DFT results

3C-SiC (space group F-43m, no. 216), substitutional Fe impurity at the Si site, 3C polytype, charge +2, spin 1, about Td symmetry, nucleus: Si with 4 C at 1.88 to 1.89 Å, 5.34 Å from the atom with the most spin, mean of 12 alike
functional: PBEsol on HSE06 geometries
remark: may be spin-contaminated; the isotropic part lacks core polarization
isotropic hyperfine constant a(²⁹Si): -0.30 MHz
anisotropic ²⁹Si hyperfine constant b (A∥ = a + 2b): -0.10 MHz